hexagonal PtSn / r2SCAN meta-GGA / calculated band-gap energy 0.00 eV; vs lab value: band gap 0 eV (B8_1, a metal, no gap)
Al3 As4 In2 P1 (I$\bar{4}$m2, no. 119) / DFT-LDA / wavenumber of the lowest-lying optical phonon at the Brillouin zone centre (negative if imaginary) 48.41 cm-1
In3AlN4 (R3m) / MS-PBEl / V/N 14.5 Å3/atom
AgGaGeSe4 (I-4), +2.4% uniaxial strain along [100] / r2SCAN meta-GGA / lattice constant c 10.35 Å / volumetric mass density 5.218 g cm⁻³ / mean NN distance 2.428 Å / minimum distance from Ag to its nearest neighbors 2.664 Å / first-shell Ag bond distance (max.) 2.667 Å / average transverse strain -0.722 %; vs lab value: unstrained AgGaGeSe4 (tetragonal, I-42d): density 5.389 g/cm³ (calculated from X-ray cell)
Al1 In1 O7 Si2 (C2, no. 5) / r2SCAN meta-GGA / volumetric mass density 4.388 g cm⁻³ / mean NN distance 1.690 Å / lattice parameter along the a axis 6.401 Å / length of lattice vector b 8.173 Å / lattice constant c 4.597 Å / lattice angle β of the conventional cell 102.7 degrees
Cu2 Hg1 S3 Se1 Si1 (Cm, no. 8) / r2SCAN meta-GGA / effective mass of electrons 0.15 m0
Cs2Rb2MgCd3P4 (Fmm2) / r2SCAN meta-GGA (remark: doubtful) / average ε$_{∞}$ 6.938 / polarization-averaged long-wavelength refractive index 2.634
Hg1 S4 Te2 Zn5 (R3, no. 146) / HISS / calculated band-gap energy 1.98 eV
In3Al3P2Sb4 (P3m1), at 6 GPa / r²SCAN+D3(BJ) (remark: doubtful: the gap is so narrow that the bands may be crossed or inverted) / calculated minimum direct band gap 0.077 eV
rhombohedral aluminum carbide, under biaxial strain of -3% in the (10$\bar{1}$0) plane / r2SCAN meta-GGA / E$_{strained}$ − E$_{unstrained}$ 26.06 meV per atom / mean biaxial stress (tension positive) -12.69 GPa
As1 In3 P1 Sb1 (Imm2, no. 44) / DFT (PBEsol) / θ$_{D}$ from elastic constants 232.1 K
Au1 La1 O1 S1 (Cmme, no. 67) / DFT (PBEsol) / wavenumber of the lowest-lying optical phonon at the Brillouin zone centre (negative if imaginary) 38.57 cm-1